Ag5AuSe4 (C2/m) was studied in r2SCAN, where its imaginary part of the interband dielectric function at 0.5 eV equals 15, its imaginary part of the interband dielectric function at 0.75 eV equals 24, its imaginary part of the interband dielectric function at 1 eV equals 23, its imaginary part of the interband dielectric function at 1.25 eV equals 21, its imaginary part of the interband dielectric function at 1.5 eV equals 13 and its imaginary part of the interband dielectric function at 2 eV equals 8.8.
Within r2SCAN+rVV10, Sr8AsP3Cl4 (R-3m) is found to have a splitting of the top two valence bands of 0.00 eV.
La4IrPTe2 (P2/m) was studied in r2SCAN+rVV10, where its imaginary part of the interband dielectric function at 0.5 eV equals 22, its imaginary part of the interband dielectric function at 0.75 eV equals 7.1, its imaginary part of the interband dielectric function at 1 eV equals 3.1, its imaginary part of the interband dielectric function at 1.25 eV equals 2.8, its imaginary part of the interband dielectric function at 1.5 eV equals 2.1 and its imaginary part of the interband dielectric function at 2 eV equals 4.0.
Within HSE06, Cs3KTl2Br6 (C2/m) is found to have a calculated smallest direct band-gap energy E_g,dir of 4.42 eV, a calculated SOC-corrected band gap of 4.18 eV and a calculated minimum direct band gap with spin-orbit coupling of 4.20 eV.
Within r2SCAN, CaFe2O4-type SrSc2O4 is found to have a conduction-band density-of-states effective mass of 0.99 m_e, an effective density of states at the conduction band edge at 300 K of 2.5e+19 cm^-3, a splitting between the lowest and second-lowest conduction bands of 0.25 eV, a valence-band hole effective mass of 2.4 m_e, an effective hole mass for density of states calculations of 3.8 m_e and a N_v at 300 K of 1.8e+20 cm^-3.
Within r2SCAN, Sr4PtN (C2/c) is found to have a spectral position of the reflectivity minimum of 400 nm and a reflectance at the dip minimum of 25 %.
AgCu3Cl4 (I-42m) was studied in HSE06, where its calculated smallest direct band-gap energy E_g,dir equals 2.20 eV and its calculated SOC-corrected band gap equals 2.14 eV.
Ag6IrCl12 (R-3) was studied in r2SCAN+rVV10, where its Ag 4d projected DOS at the Fermi level (states/eV per Ag atom) equals 0.49, its Ir 5d projected DOS at the Fermi level (states/eV per Ir atom) equals 1.22 and its Cl 3p projected DOS at the Fermi level (states/eV per Cl atom) equals 0.41.
Within r2SCAN, LaAcCuS4 (P21/m) is found to have an optical absorption per unit volume of a small spherical particle in water between 400 and 700 nm of 7.3 μm²/μm³ and an optical absorption per unit volume of a small spherical particle in water between 700 and 1350 nm of 9.8 μm²/μm³.
Rb4CuAgP2 (C2/m) was studied in r2SCAN+rVV10, where its average QTAIM charge of Rb equals 0.72 e, its average QTAIM charge of Cu equals -0.08 e, its average QTAIM charge of Ag equals -0.23 e and its average QTAIM charge of P equals -1.29 e.
Within r2SCAN, Ti3Co4Ge2Si2 (Immm) is found to have a Ti 3d projected DOS at the Fermi level (states/eV per Ti atom) of 0.61, a Co 3d projected DOS at the Fermi level (states/eV per Co atom) of 0.58, a Ge 4s projected DOS at the Fermi level (states/eV per Ge atom) of 0.006, a Ge 4p projected DOS at the Fermi level (states/eV per Ge atom) of 0.12 and a Si 3p projected DOS at the Fermi level (states/eV per Si atom) of 0.14.
Within r2SCAN, RhSi (P21/c) is found to have a Rh 4d projected DOS at the Fermi level (states/eV per Rh atom) of 0.093 and a Si 3p projected DOS at the Fermi level (states/eV per Si atom) of 0.036.
Cr2Rh5Ir (Amm2) was studied in r2SCAN, where its magnetization M equals 0.0 μ_B/atom.
Within r2SCAN, Ir-193 Mossbauer data on Mg2Ir3Si (Cmmm) is found to have a site-averaged isomer shift δ_IS (rel. to Ir metal) of -0.45 mm/s.
Within r2SCAN, V12NiGe3 (Pmmm) is found to have an average QTAIM charge of V of 0.47 e, an average QTAIM charge of Ni of -1.44 e and an average QTAIM charge of Ge of -1.41 e.
Within r2SCAN, Li2Ca3N6 (Pmma) is found to have a compression modulus of 73 GPa.